Computed values

amorphous Al2O3 with 7.2 OH per nm², surface Al atom (bonded to 5 O, and to N of the adsorbate; 1.9 Å below the adsorbate-free surface's top heavy atom) beside intact adsorbed HNEtMe, coverage 0.90 per nm² by HSE06 ΔSCF on r2SCAN+rVV10 geometries (remark: one small patch, and a learned potential made the glass; the surface is metastable, as it has a lower form; its calibration, in a metal, may not carry over) → Al 2p3/2 binding energy (referenced to the vacuum level of the adsorbate-free surface, calibrated to one measured line) 79.63 eV